Calculated properties

Task: estimate the r2SCAN+U result for spinel MnCr2O4.
Answer: magnetic moment 0.14 μ_B/atom
Experiment gives it a saturation moment per atom of 0.171 μB (spinel).

Q: What does hybrid DFT (HSE06) give for orthorhombic ordered Hf0.5Zr0.5O2 [Cmmm]?
A: The magnetic moment is 0.00 μ_B/atom.

Task: estimate the DFT (r2SCAN) result for tetragonal FeGa2Al [P42nm].
Answer: magnetic moment 0.00 μ_B/atom

Task: estimate the r2SCAN+U+rVV10 result for monoclinic PdTiO2 [Pm] (remark: the magnetic order is undecided).
Answer: magnetic moment 0.08 μ_B/atom

Task: estimate the DFT (r2SCAN) result for rhombohedral Ca3Ru [R-3m] (remark: the magnetic order is undecided).
Answer: magnetic moment 0.08 μ_B/atom

Task: estimate the DFT (r2SCAN) result for orthorhombic Lu2Co3NiTl2 [Pmm2] (remark: the magnetic order is undecided).
Answer: magnetic moment 0.65 μ_B/atom

Q: What does DFT (r2SCAN) give for AlPO4 [I-4]?
A: The magnetic moment is 0.00 μ_B/atom.

Task: estimate the DFT (r2SCAN) result for rhombohedral Bi2O3 [R32].
Answer: magnetic moment 0.00 μ_B/atom

Q: What does r2SCAN+rVV10 give for monoclinic Cu3In3Ga2P2S6 [Cm]?
A: The magnetic moment is 0.00 μ_B/atom.

Task: estimate the DFT (r2SCAN) result for Ni3Sn [P63/mmc].
Answer: magnetic moment 0.00 μ_B/atom

Q: What does LAK give for monoclinic LiCaP [Pm]?
A: The magnetic moment is 0.00 μ_B/atom.

Q: What does DFT (PBEsol) give for rhombohedral CrAl15C12 [R3m] (remark: the magnetic order is undecided)?
A: The magnetic moment is 0.10 μ_B/atom.

Task: estimate the DFT (r2SCAN) result for Rh3Ge7 [Im-3m].
Answer: magnetic moment 0.00 μ_B/atom

Task: estimate the r2SCAN+rVV10 result for rhombohedral Cu2MnV3S8 [R-3m].
Answer: magnetic moment 0.57 μ_B/atom

Task: estimate the DFT (r2SCAN) result for tetragonal Zr2Co2Cd [P4/mbm].
Answer: magnetic moment 0.00 μ_B/atom

Q: What does DFT (r2SCAN) give for tetragonal MnAl3 [P42/mnm]?
A: The magnetic moment is 0.00 μ_B/atom.

Q: What does DFT (r2SCAN) give for CuInO [P4/nmm]?
A: The magnetic moment is 0.00 μ_B/atom.

Task: estimate the r2SCAN+rVV10 result for monoclinic Zr2SiSe6 [Pm].
Answer: magnetic moment 0.00 μ_B/atom

Q: What does r2SCAN+rVV10 give for cubic K2VMnH6 [Fm-3m]?
A: The magnetic moment is 0.80 μ_B/atom.

Task: estimate the r2SCAN+U result for monoclinic BaYNiO4 [C2/m] (remark: the magnetic order is undecided).
Answer: magnetic moment 0.14 μ_B/atom

Task: estimate the DFT (r2SCAN) result for tetragonal La2ZrTi4N8 [I4/mmm].
Answer: magnetic moment 0.00 μ_B/atom

Task: estimate the DFT (r2SCAN) result for orthorhombic FePd2 [Cmmm].
Answer: magnetic moment 1.30 μ_B/atom

Task: estimate the DFT (r2SCAN) result for hexagonal Ta6Co6Si [P63/mmc].
Answer: magnetic moment 0.00 μ_B/atom

Task: estimate the DFT (r2SCAN) result for Ti5MoC6 [C2/m].
Answer: magnetic moment 0.00 μ_B/atom

Q: What does DFT (r2SCAN) give for monoclinic Ni2Pt3 [C2/m]?
A: The magnetic moment is 0.59 μ_B/atom.

Task: estimate the DFT (r2SCAN) result for rhombohedral V11As12 [R-3].
Answer: magnetic moment 0.30 μ_B/atom

Task: estimate the DFT (r2SCAN) result for tetragonal LaFeGa6 [P4/mmm].
Answer: magnetic moment 0.00 μ_B/atom

Q: What does hybrid DFT (HSE06) give for orthorhombic ordered In0.5Al0.5N [Pna21]?
A: The magnetic moment is 0.00 μ_B/atom.

Task: estimate the r2SCAN+rVV10 result for rhombohedral SiO2 [R-3].
Answer: magnetic moment 0.00 μ_B/atom

Q: What does DFT (r2SCAN) give for triclinic TiNbSn2 [P1]?
A: The magnetic moment is 0.00 μ_B/atom.

Task: estimate the DFT (r2SCAN) result for tetragonal LaSc3InN5 [P4mm].
Answer: magnetic moment 0.00 μ_B/atom

Q: What does DFT (r2SCAN) give for tetragonal La2PtGe2 [P41212]?
A: The magnetic moment is 0.00 μ_B/atom.